[r²SCAN, harmonic] BaPt in #63: top of the phonon spectrum by r2SCAN = 125 cm⁻¹, lowest phonon among the waves that double the cell (negative if imaginary) by r2SCAN = 33 cm⁻¹, ratio of the lowest phonon gap's upper edge to its lower (1 if there is no gap) by r2SCAN = 1, root-mean-square displacement of Pt along one axis at 0 K by r2SCAN = 0.03993 Å, mean force constant of Pt by r2SCAN = 48 N/m, root-mean-square displacement of Pt along one axis at 298 K by r2SCAN = 0.123 Å
[r²SCAN, harmonic] MnCo3Ge2 in P-3m1: top of the phonon spectrum by r2SCAN = 306 cm⁻¹, lowest phonon among the waves that double the cell (negative if imaginary) by r2SCAN = 42 cm⁻¹, ratio of the lowest phonon gap's upper edge to its lower (1 if there is no gap) by r2SCAN = 1.04, harmonic heat capacity per volume at 298 K by r2SCAN = 3.25 MJ/(m³·K)